First-principles data

1. MgZn$_{2}$S$_{3}$ in P6$_{3}$mc, #186: DSH calculated widest gap near the Fermi level 4.350 eV, calculated gap between filled and empty levels 4.350 eV
2. alpha-uranic oxide (10-10) in P-3m1, #164, 13.0 Å film: r2SCAN meta-GGA ionization energy 7.7 eV
3. YFeIrSi$_{2}$ (100) in I-4m2, #119, 4.0 Å film: HSE06 hybrid DFT (remark: doubtful: it includes the strain energy of another functional's geometry) surface energy 1.5 J/m2
4. BaZn$_{2}$Al in R-3m, #166, neutral antisite aluminum on the zinc sublattice, 32-atom cell, from the pure elements: r²SCAN+rVV10+SOC (remark: doubtful: it includes the strain energy of another functional's geometry) formation energy 0.1 eV
5. CaIrPtSi$_{2}$ in P4/nmm, #129: PET-OMAD-S (machine-learned potential) lowest optical phonon at the zone centre (negative if imaginary) 59.26 cm⁻¹
6. ZrMnRh$_{2}$ in P4/mmm, #123, neutral antisite rhodium on the manganese sublattice, 32-atom cell, from the pure elements: r2SCAN meta-GGA (remark: not the ground state) formation energy 0.6 eV
7. tristrontium dibismuthide (11-20) in P-3m1, #164, 5.6 Å film: HSE06 hybrid DFT mean distance to the nearest neighbour 3.394 Å, distance between the film's outermost nuclei 3.060 Å, shortest distance between two atoms 3.383 Å
8. Rb$_{2}$H$_{2}$SeO$_{2}$Cl$_{4}$ in Cmc2$_{1}$, #36: HSE06 hybrid DFT calculated widest gap near the Fermi level 3.779 eV, calculated gap between filled and empty levels 3.779 eV
9. RuPdGaAl in Pmmm, #47, cadmium dopant on a gallium site, 1 in 8: HSE12 density of states within about 0.4 eV of the Fermi level 0.138 states/eV per atom
10. MgAgCl$_{3}$ in R-3, #148: SOGGA calculated smallest direct gap 2.893 eV
11. Ti4C3Ge in P63/mmc: GGA-PBEsol density of states within about 0.4 eV of the Fermi level 0.275 states/eV per atom, shear modulus (Hill average) 153.4 GPa, Young's modulus (Hill average) 367.8 GPa, elastic constant C11 413.0 GPa, elastic constant C12 101.6 GPa, elastic constant C13 107.7 GPa
12. D019 MoIr$_{3}$, beryllium dopant on an iridium site, 1 in 18: vdW-DF3-opt1 density of states within about 0.4 eV of the Fermi level 0.651 states/eV per atom